When Pt2Pd2GeSi3 (Pm) ([100], [010] shear strain component = +1.5%) is calculated with DFT (PBEsol), the calculated band gap is 0.00 eV.
We ran DFT (PBE) on AuCu2Sn (Pmmn) and found that its density of states within about 0.2 eV of the Fermi level is 0.271 states/eV per atom.
When W2MoHfS8 (P3m1) is calculated with GFN1-xTB (tight binding) (remark: doubtful: it relaxed to a cell whose proportions differ from the given one's by over 8%), the volume is 18.2 Å³ per atom.
We ran MACE-MPA-0 (machine-learned potential) on La2Ni8ZnGa (P-6m2) and found that its lowest optical phonon at the zone centre (negative if imaginary) is 54.13 cm⁻¹.
We ran PET-OMat-S (machine-learned potential) on HfRh3 (Pm-3m) (at 10 GPa) (remark: without LO-TO splitting) and found that its highest zone-center phonon frequency is 223 cm⁻¹.
We ran AM05 on In3GaAlP5 (Imm2) (+5.4% shear strain between [100] and [010]) and found that its mean electron effective mass is 0.11 electron masses.
When a two-dimensional structure of SnHgSeTe (isotropic in-plane strain of +2.25%) is calculated with PET-OMat-S (machine-learned potential), the energy relative to the unstrained cell is 5.296 meV/atom and the mean in-plane stress, positive in tension is 0.858 N/m.
When Hf3ZrS8 (Cmmm) is calculated with DFT (PBEsol), the formation energy is -1.31 eV per atom.